monoclinic HfO2 (space group P21/c), interstitial Ta, charge 0, spin 1/2, about C1 symmetry, nucleus: Hf with 7 O at 2.03 to 2.26 Å, 5.19 Å from the atom with the most spin; PBEsol on HSE06 geometries (remark: hardly checked against measurements for such a metal; the orbital term is left out, and may be large; the isotropic part lacks core polarization); isotropic ¹⁷⁷Hf hyperfine coupling a 13.0 MHz; axial ¹⁷⁷Hf hyperfine coupling b (A∥ = a + 2b) 0.50 MHz